First-principles data

We ran golden-rule ionisation rates on PBE orbitals with energies matched to HSE06 on 1.4 um Al₂GaInP₄ (dopant conc. 3E+16 cm-3) and found that its threshold energy for electron-initiated impact ionization is 3.58 eV.
When 0.5 µm of AlGaAs2, doped to 5e16 cm⁻³ is calculated with golden-rule ionisation rates on PBE orbitals with energies matched to HSE06, the threshold energy for electron-initiated impact ionization is 3.28 eV.
When 0.8 µm of AlAs, doped to 5e15 cm⁻³ is calculated with golden-rule ionisation rates on PBE orbitals with energies matched to HSE06, the threshold energy for electron-initiated impact ionization is 3.80 eV.
We ran golden-rule ionisation rates on PBE orbitals with energies matched to HSE06 on 1.4 um GaIn₃P₄ (dopant conc. 2.2E+16 cm-3) and found that its threshold energy for electron-initiated impact ionization is 3.45 eV.
When 1.6-micron-thick Al₂Ga₂As₃P with 1E15/cm³ doping is calculated with golden-rule ionisation rates on PBE orbitals with energies matched to HSE06, the threshold energy for electron-initiated impact ionization is 3.31 eV.
When 0.9 um Ga₂AsP (dopant conc. 1.5E+16 cm-3) is calculated with golden-rule ionisation rates on PBE orbitals with energies matched to HSE06, the threshold energy for electron-initiated impact ionization is 3.38 eV.
When 1.42-micron-thick AlGaAsP with 1E15/cm³ doping is calculated with golden-rule ionisation rates on PBE orbitals with energies matched to HSE06, the threshold energy for electron-initiated impact ionization is 3.58 eV.
When 1.12 µm of Al2Ga2As3Sb, doped to 1e15 cm⁻³ is calculated with golden-rule ionisation rates on PBE orbitals with energies matched to HSE06, the threshold energy for electron-initiated impact ionization is 2.95 eV.
We ran golden-rule ionisation rates on PBE orbitals with energies matched to HSE06 on 0.7 µm of Al3InP4, doped to 1e15 cm⁻³ and found that its threshold energy for electron-initiated impact ionization is 3.80 eV.